DFT results

compound; symmetry; method; net magnetization [μB per atom]
InAl₃P₄; I-42m, tetragonal; DFT-HSE06; 0.00
NbS₂; C2/m, monoclinic; r²SCAN+rVV10; 0.00
Mo2CuIn8; P4/mmm; DFT-r2SCAN; 0.00
La₃WO₇; P2₁/m, monoclinic; r²SCAN+U; 0.00
Sc₃TiRh₄AsTe₃; I222, orthorhombic; r²SCAN+rVV10; 0.00
RbMg₃AuTe₄; R-3m, rhombohedral; HSEsol; 0.00
Ta₂O₅; Pmmn, orthorhombic; DFT-r2SCAN; 0.00
BeAl₂SiO₆; Pnma, orthorhombic; DFT-r2SCAN; 0.00
SbOF₂; P-1, triclinic; HSE06+D3; 0.00
RbB₁₈N₁₈(N₃); Pm, monoclinic; r²SCAN+rVV10; 0.00
BaSr₂SnS₄; Cm, monoclinic; r²SCAN+rVV10; 0.00
Cu₂ZnMn₅Te₈; P-4m2, tetragonal; DFT-r2SCAN; 1.44
Nb₂MoSe; P4/nmm, tetragonal; DFT-PBEsol; 0.00
Ca3LaTi4N8; Cmm2; DFT-r2SCAN; 0.00
La₄Cu₂O₉; Pbcn, orthorhombic; r²SCAN+U; 0.00
Zn₂SnP₂Te; I-4m2, tetragonal; r²SCAN+rVV10; 0.00